Crystal, Space group, Case, Functional, Shortest O-Al interatomic distance [Å]
copper dialuminide, #140, "substitutional-interstitial Si-O pair (Si on the Cu site), θ structure, 96-site cell, d = 3.09 Å, 2 host atoms neighbouring both, O with 4 Al neighbours", r2SCAN meta-GGA, 1.91